Computed values

| compound | symmetry | functional | volume [Å³ per atom] |
|---|---|---|---|
| monoclinic copper tungsten sulfide CuWS4 | P2/c, #13 | PBEsol | 16.9 |